Simulation summary

decomposition of surface-bound OSiO to surface-bound SiO and oxygen adatom on Ru(10-15) | optB88-vdW//rev-vdW-DF2 (remark: not checked against measurements) | reaction energy with each species adsorbed separately -0.26 eV